DFT results

| Compound | Method | Remark | ΔH_rxn(298 K) [eV] |
|---|---|---|---|
| reaction MoH2(EtCp)2(g) + 4 H2(g) → Mo(s) + 7 C2H4(g) | ωB97M(2) with measured sublimation enthalpies | the same calculation in ωB97M-V missed its lab check | 2.65 |